First-principles data

Q: What does DFT (r2SCAN) give for Ba$_{24}$HfMo$_7$O$_{48}$ (space group P1, No. 1)?
A: The K$_0$ is 90 GPa.

Q: What does DFT (r2SCAN) give for Sr$_2$NbN$_3$ (space group C2/c, No. 15)?
A: The K$_0$ is 78 GPa.

Task: estimate the DFT (r2SCAN) result for La$_2$InTe (space group P4/mmm, No. 123).
Answer: K$_0$ 53 GPa

Task: estimate the DFT (PBEsol) result for YZr$_4$N$_6$ (space group Cmcm, No. 63).
Answer: K$_0$ 219 GPa